First-principles data

A neutral C vacancy (V_C) (next to 1 Ta and 5 Ti) in tetragonal TaTi4C5 in I4/m (30-atom cell) was studied in HSE06, where its DOS within ~0.4 eV of EF equals 0.162 states/eV per atom.

Within HSE06, LaNi2GeSb in P4/nmm (remark: doubtful: it includes the strain energy of another functional's geometry) is found to have an E_form of -0.8 eV/atom.